DFT results

| Compound | System | Theory | Result |
|---|---|---|---|
| CCO* on CO-precovered Ir(111), 3.9 CO nm⁻² | periodic surface cell of 1.03 square nanometres | rev-vdW-DF2 | shortest bond from adsorbate C to surface Ir 2.06 Å; C-C bond length within the adsorbate 1.34 Å; C-O bond length within the adsorbate 1.16 Å |
| CH$_{3}$CCHC(CH$_{3}$)O on Al/Ir-terminated IrAl(110) | - | rev-vdW-DF2 | shortest bond from adsorbate C to surface Ir 1.94 Å; shortest bond from adsorbate O to surface Al 1.82 Å; longest C-C bond length within the adsorbate 1.51 Å; C-O bond length within the adsorbate 1.35 Å |